First-principles data

compound; symmetry; functional; result
monoclinic Yb2HgO4; #12; r2SCAN; "5d orbital population per Yb atom (occupied states) 1.2; VBM-referenced center of mass of the occupied Yb 5d partial DOS -3.09 eV; 4f orbital population per Yb atom (occupied states) 13.1; VBM-referenced center of mass of the occupied Yb 4f partial DOS -1.34 eV; 5d orbital population per Hg atom (occupied states) 9.6; VBM-referenced center of mass of the occupied Hg 5d partial DOS -6.56 eV"
rhombohedral ZnNiFe4O8; #160; r2SCAN+U; "2p orbital population per O atom (occupied states) 5.2; VBM-referenced center of mass of the occupied O 2p partial DOS -3.32 eV"
tetragonal Ni7GeSi2; #139; r2SCAN; "3p orbital population per Si atom (occupied states) 3.2; barycentre of the filled part of the Si 3p band referenced to the Fermi energy -4.53 eV"
monoclinic K2Ca3Br8; #12; r2SCAN+rVV10; "3p orbital population per K atom (occupied states) 6.0; VBM-referenced center of mass of the occupied K 3p partial DOS -11.61 eV; 4p orbital population per Br atom (occupied states) 5.8; VBM-referenced center of mass of the occupied Br 4p partial DOS -0.97 eV"